compound; space group; case; functional; total magnetic moment per cell [μ_B]; max. atomic spin moment ms [μ_B]
Mg2Zn2S3Se; Pm; P substituting for S (site 1 of 3), 1 in 12; r2SCAN+rVV10; 1; 0.370